DFT results

formula, system, functional, remark, result
α-cristobalite SiO2(101) with a single-silanol surface concentration of 4.9 × 10¹⁴ cm⁻², "reaction O-Al(OH)(OiPr)* + H2O → O-Al(OH)2* + iPrOH (co-reactant's ligand exchange; following O-H* + AlMe2(OiPr) → O-AlMe(OiPr)* + CH4 and then O-AlMe(OiPr)* + H2O → O-Al(OH)(OiPr)* + CH4; the grafted Al is bonded to one O and one OH of the surface), 1.63 nm² surface cell", r2SCAN+rVV10, -, "ZPE correction to the activation energy relative to the adsorbed state -0.12 eV; zero-point energy correction to the transition-state energy relative to the separated reactants -0.03 eV; zero-point energy correction to the adsorption energy before reaction 0.09 eV; zero-point vibrational energy (ZPVE) correction to the energy of reaction, from separated reactants to separated products 0.07 eV"
unpassivated GaP(110) surface, "etch step (*P)2(*PF)GaF → the surface without it + GaF(g) (GaF leaving; once the site has reacted with 1 F2), surface unit cell of 1.25 nm²", r2SCAN+rVV10, a structure isn't fully relaxed; it's only for a move to another site; its electronic state is in doubt; the saddle may be that of another motion, change in zero-point energy from initial state to transition state -0.07 eV
H-Ge(111) surface with each top Ge atom singly terminated, "etch step (*Ge)GeCl3 + H2O(g) → *GeH + GeCl3(OH)(g) (H2O breaking the last Ge-Ge back bond), 1.25 nm² supercell", r2SCAN+rVV10, -, zero-point energy correction to the barrier relative to the adsorbed reactant -0.10 eV; ZPE correction to the transition-state energy relative to the separated reactants -0.06 eV; ZPE correction to the reactant adsorption energy 0.05 eV; change in zero-point energy from isolated reactants to isolated products -0.03 eV
OH-terminated Si(111) (one OH per top-layer Si), "etch step (*Si)3Si(OH) + HF(g) → (*Si)2SiF(OH) + *SiH (HF breaking the Si-Si back bond), 1.15 nm² supercell", r2SCAN+rVV10, -, zero-point energy correction to the barrier relative to the adsorbed reactant -0.15 eV; ZPE correction to the transition-state energy relative to the separated reactants -0.07 eV; ZPE correction to the reactant adsorption energy 0.08 eV; zero-point vibrational energy (ZPVE) contribution to the reaction energy from isolated reactants to product 0.05 eV
"clean Si(001)-2×1, strained by +1.5% in its plane", "reaction Bi (second layer) + Si (top layer) → Bi (top layer) + Si (second layer) (direct exchange between the top two layers; the two bonded atoms swap places directly, with no adatom or vacancy to help), 2.44 nm² cell", r2SCAN+rVV10, a bare dimer is flat rather than buckled in some state; on this stretched face a flat dimer may be lower, "ZPVE correction to the energy barrier, referenced to an intermediate -0.02 eV; ΔE_ZPE of the reaction 0.02 eV"
β-Si3N4(0001) functionalized with 6.0 NH2 and 6.0 NH per square nanometer, "reaction N-AlEt2* + NH3 + NH3 → N-AlEt(NH2)* + C2H6 + NH3 (co-reactant's ligand exchange; following N-H* + AlEt3 → N-AlEt2* + C2H6; the grafted Al is bonded to one N and two NH2 of the surface), 1.50 nm² surface cell", r2SCAN+rVV10, other bonds change too, ZPE correction to the activation energy relative to the adsorbed state -0.13 eV
H-covered 3C-SiC(001)-2×1, "reaction SiH2Cl2(g) + H* → SiH2Cl* + HCl(g) (exchange with a surface group; the two bonds swap partners) at a surface Si atom, 1.52 nm² cell", r2SCAN+rVV10, -, "ZPE correction to the activation barrier, relative to the adsorbed state -0.09 eV; zero-point energy correction to the transition-state energy relative to the separated reactants -0.07 eV; zero-point energy correction to the adsorption energy before reaction 0.02 eV; zero-point correction to ΔE_rxn, from the separated reactants to the separated products -0.06 eV"
bare W(110), "reaction Ti(NMe2)3* → Ti(NMe2)2* + NMe2* (further dissociation; following Ti(NMe2)4 → Ti(NMe2)3* + NMe2*; the grafted Ti is bonded to four W of the surface), 1.13 nm² cell", r2SCAN+rVV10, -, change in activation barrier due to zero-point energy -0.03 eV; ΔE_ZPE of the reaction -0.02 eV
bare amorphous Al2O3, "ligand transfer O* + COCl2 → O-COCl* + Cl*, which hands Cl to a top Al atom (originally bonded to 3 O), 1.11 nm² cell", r2SCAN+rVV10, one patch of a glass that a learned potential made; the saddle covers only a later part of the step, "ZPE correction to the activation energy from the adsorbed state -0.01 eV; zero-point energy correction to the transition-state energy, relative to the separated reactants 0.05 eV"
(001)-oriented Si with an otherwise Cl-saturated 2×1 surface reconstruction, "reaction I* + H* → HI(g) (recombinative desorption) at the two atoms of one dimer (Ge-I and Ge-H), 2.36 nm² surface cell", r2SCAN+rVV10, -, ΔE_ZPE for the activation barrier -0.07 eV; zero-point correction to the reaction energy to the separated products -0.09 eV
"hydroxylated monoclinic HfO2(-111), with 2.3 terminal OH and 2.3 bridging OH per nm²", "reaction O-H* + O-AlMe(OiPr)* → (O)2Al(OiPr)* + CH4 (later ligand exchange; following O-H* + AlMe2(OiPr) → O-AlMe(OiPr)* + CH4; the grafted Al is bonded to one O and one OH of the surface), 1.31 nm² cell", r2SCAN+rVV10, -, change in activation barrier due to zero-point energy -0.12 eV; zero-point energy correction to the reaction energy to the separated products -0.04 eV
otherwise clean InN(11-20) surface, "reaction H* + H* → H2(g) (recombinative desorption) at two bonded surface atoms (In-H and N-H), surface cell area 1.40 nm²", r2SCAN+rVV10, -, change in activation barrier due to zero-point energy -0.13 eV; zero-point energy correction to the reaction energy to the separated products -0.19 eV
hydroxylated wurtzite ZnO(0001) with 5.6 bridging OH/nm², "reaction O-Ga(NMe2)2* + H2O → O-Ga(NMe2)(OH)* + HNMe2 (co-reactant's ligand exchange; following O-H* + Ga(NMe2)3 → O-Ga(NMe2)2* + HNMe2; the grafted Ga is bonded to one O and one OH of the surface), surface cell area 1.08 nm²", r2SCAN+rVV10, the polar slab has an unscreened field, "ZPE correction to the activation barrier, relative to the adsorbed state -0.13 eV; zero-point energy correction to the transition-state energy relative to the separated reactants 0.01 eV; zero-point energy correction to the adsorption energy before reaction 0.13 eV; zero-point correction to ΔE_rxn, from the separated reactants to the separated products 0.08 eV"
(10-10) surface of GaN with one OH bonded to each outermost gallium atom and one H to each outermost nitrogen atom, "etch step *Ga + *NH + HF(g) + H2O(g) → *Ga-F + *NH-H + H2O(g) (HF splitting its H-F bond over Ga and NH, with H2O as the proton's relay), 0.99 nm² supercell", r2SCAN+rVV10, other bonds change too; the saddle may be that of another motion, zero-point energy correction to the barrier relative to the adsorbed reactant -0.01 eV; ZPE correction to the transition-state energy relative to the separated reactants 0.16 eV
"AlN(10-10) passivated with NH2 on Al and H on N, one on each top-layer atom", "reaction N-H* + N-Ta(NH2)4* → (N)2Ta(NH2)3* + NH3 (condensation; following N-H* + TaCl5 → N-TaCl4* + HCl and then N-TaCl4* + NH3 → N-TaCl3(NH2)* + HCl and then N-TaCl3(NH2)* + NH3 → N-TaCl2(NH2)2* + HCl and then N-TaCl2(NH2)2* + NH3 → N-TaCl(NH2)3* + HCl and then N-TaCl(NH2)3* + NH3 → N-Ta(NH2)4* + HCl; the grafted Ta is bonded to one N of the surface), surface cell area 0.93 nm²", r2SCAN+rVV10, "a surface group had already gained or lost an atom, unlike in the equation; the starting fragment isn't quite the equation's", "ZPVE correction to the energy barrier, referenced to an intermediate -0.10 eV"
bare monoclinic WO3(001), "etch step CCl4(g) → CCl3 (near the surface, with no covalent bond to it) + Cl (on 1 W), where the CCl3 is held as a cation (CCl4 breaking its C-Cl bond), 1.08 nm² cell", r2SCAN+rVV10, the saddle may be that of another motion, "ZPE correction to the activation energy from the adsorbed state 0.00 eV; zero-point energy correction to the transition-state energy, relative to the separated reactants 0.02 eV"